Computed values

According to GLLB-SC, GeSi7C8 (P3m1) has a hole eff. mass (directional harmonic avg.) of 0.648 m_e.

According to LAK, Bi1 Li1 O3 (R3c, #161) has a hole eff. mass (directional harmonic avg.) of 1.991 m_e.

According to rev-vdW-DF2, Pb1 S2 Zn1 (P4mm, #99) (1 GPa) (remark: doubtful) has a mean density of states in a window of roughly ±0.2 eV centred on EF of 0.142 states/eV per atom.

According to PBE, Ag1 Cu1 Ge1 O3 (Pmm2, #25) has a mean atomic volume of 13 Å3/atom.